Calculated properties

formula; symmetry; theory; total magnetic moment per atom [Bohr magnetons per atom]
SrSnGeO5; C2/c; r2SCANh; 0.00
BaZn2O3; Cmc21; r2SCAN+rVV10; 0.00
TaSb3O7; P-1; r2SCAN+rVV10; 0.00
In6MoO12; R-3; r2SCAN+rVV10; 0.00